Calculations on IrRu3Pt2Ni2Si8 (Cm) with N12 yield a N(E) within ~0.4 eV of EF of 0.414 states/eV per atom and a ΔE_mix vs. Amm2 Ir2PtNiSi4 and Amm2 Ru2PtNiSi4 of -4.789 meV per atom.

Calculations on the (010) surface of Cd3O2Cl2 (P21/c, monoclinic) (10.1 Å slab) with DFT-LDA yield a calculated band gap of 1.24 eV.